[r²SCAN+SOC] Ta3Pd (Pm-3n), neutral palladium antisite on the tantalum site, in the palladium-rich limit, using a cell of 32 atoms: E_form = -0.23 eV